First-principles data

At the r2SCAN+rVV10 level, Mg6Bi3Sb [Cmc21] shows a mean electron mass of 0.25 m_e.

According to DFT (r2SCAN), Sr2CuIn8 [P4/mmm] has a calculated band gap of 0.00 eV.

At the DFT (r2SCAN) level, LaCu2Ge2 [I4/mmm] shows a resistivity times mean free path along worst axis of 17.0 ×10⁻¹⁶ Ω m².

According to DFT (r2SCAN), Nb3Ru4Al [P4/mmm] has a colour CIELAB (L*) of 79, a colour CIELAB (a*) of -1, a colour CIELAB (b*) of -3 and a colour CIELAB (C*) of 3.

According to r2SCAN+rVV10, Y2RhTe [R3m] has a mean Bader charge (Y) of 1.69 e, a mean Bader charge (Rh) of -2.05 e and a mean Bader charge (Te) of -1.33 e.

According to r2SCAN+U, BaMoF7 [P21/m] has a mean Bader charge (Ba) of 1.80 e, a mean Bader charge (Mo) of 2.99 e and a mean Bader charge (F) of -0.68 e.

According to DFT (r2SCAN), NbW4Ir5 [P4/mmm] has a resistivity times mean free path along worst axis of 14.5 ×10⁻¹⁶ Ω m².

At the r2SCAN+U level, MgV5O10 [P1] shows a gap slope with pressure of -17.3 meV/GPa, a calculated gap slope with log volume of 2.62 eV, a calculated least direct gap slope with log volume of 2.07 eV, a log moment slope with log volume of 0.30 and a hydrostatic bulk modulus of 152 GPa.

According to DFT (r2SCAN), L12 Ni3Pd [Pm-3m] has a mean Bader charge (Ni) of 0.13 e and a mean Bader charge (Pd) of -0.40 e.

According to r2SCAN+rVV10, Sn3Bi2 [Immm] has an electrons per atom (filled shells, Sn 5s) of 1.7, a band centre from the Fermi level (filled shells, Sn 5s) of -6.65 eV, an electrons per atom (filled shells, Sn 5p) of 2.3, a band centre from the Fermi level (filled shells, Sn 5p) of -3.15 eV, an electrons per atom (filled shells, Bi 6s) of 1.8 and a band centre from the Fermi level (filled shells, Bi 6s) of -10.74 eV.

According to DFT (r2SCAN), Rb4NpPu3O12 [Immm] has a sizes of spin moments (with spin-orbit coupling, Np) of 0.94 μB.

According to r2SCAN+U+rVV10, MnS2O6F2 [P-3] has an electrons per atom (filled shells, Mn 3d) of 5.1, a band centre from the valence band top (filled shells, Mn 3d) of -1.68 eV, an electrons per atom (filled shells, S 3p) of 1.3, a band centre from the valence band top (filled shells, S 3p) of -7.34 eV, an electrons per atom (filled shells, O 2p) of 4.9 and a band centre from the valence band top (filled shells, O 2p) of -4.03 eV.

At the r2SCAN+rVV10 level, InGeBr3 [Cmcm] shows an electron mass (along a) of 0.23 m_e, an electron mass (along b) of 0.50 m_e and an electron mass (along c) of 0.66 m_e.

According to DFT (r2SCAN), Y4Ni3Cu [Pmm2] has a mean Bader charge (Y) of 1.49 e, a mean Bader charge (Ni) of -1.53 e and a mean Bader charge (Cu) of -1.37 e.

According to DFT (r2SCAN), Hf2MnSi2 [P4/mbm] has a plasma frequency of 2.97 eV, a rms Fermi velocity of 3.61 ×10⁵ m/s, a resistivity times mean free path of 21.1 ×10⁻¹⁶ Ω m², a lowest plasma frequency of 2.53 eV, a highest plasma frequency of 3.17 eV and a resistivity times mean free path along best axis of 18.8 ×10⁻¹⁶ Ω m².

At the DFT (r2SCAN) level, Pd3Cu2Sn [Cmmm] shows an interband ε2 (0.5 eV) of 96, an interband ε2 (0.75 eV) of 49, an interband ε2 (1 eV) of 25, an interband ε2 (1.25 eV) of 20, an interband ε2 (1.5 eV) of 19 and an interband ε2 (2 eV) of 14.

According to DFT (r2SCAN), CaLaNi4 [F-43m] has a states at the Fermi level of 0.95 per eV per atom.

According to DFT (r2SCAN), CaNiZnSi2 [I-4m2] has a wavelength (dip in reflectance) of 680 nm and a reflectance (dip in reflectance) of 31 %.

At the DFT (r2SCAN) level, Ti4NbMn [C2/m] shows a bulk modulus of 145 GPa.

According to r2SCAN+rVV10, CsK2Ag3Bi2 [R-3m] has an electron mass (in the ab plane) of 0.19 m_e and an electron mass (along c) of 0.71 m_e.

At the DFT (r2SCAN) level, Y8CuSe4S3 [R-3m] shows an absorption of a small sphere in water (400 to 700 nm) of 34 μm²/μm³ and an absorption of a small sphere in water (700 to 1350 nm) of 9.9 μm²/μm³.

At the DFT (r2SCAN) level, Cu4P3Se4 [P-1] shows a bulk over shear modulus of 1.70, a longitudinal sound speed of 3.83 km/s, a transverse sound speed of 2.20 km/s, a mean sound speed of 2.44 km/s, a Debye temperature of 268 K and a minimum lattice thermal conductivity of 0.62 W/(m K).

At the DFT (r2SCAN) level, Gd3Cu4Sn4 [Immm] shows a net moment of 0.00 μB/atom.

According to DFT (r2SCAN), La2RuAg [P4/mmm] has a wavelength (dip in reflectance) of 650 nm and a reflectance (dip in reflectance) of 51 %.